SnZnCu2O4 (C2/m, no. 12) was studied in hybrid DFT (HSE06), where its formation energy from the elements equals -1.18 eV per atom. Within DFT (r2SCAN), magnesium zirconate (MgZrO3) (R3c, no. 161) is found to have a formation energy from the elements of -3.39 eV per atom. Within DFT (r2SCAN), Al2Hf6O (Fm-3m, no. 225) is found to have a formation energy from the elements of -0.80 eV per atom. Within hybrid DFT (HSE06), LaLi6As3 (R-3m, no. 166) is found to have a formation energy from the elements of -1.00 eV per atom.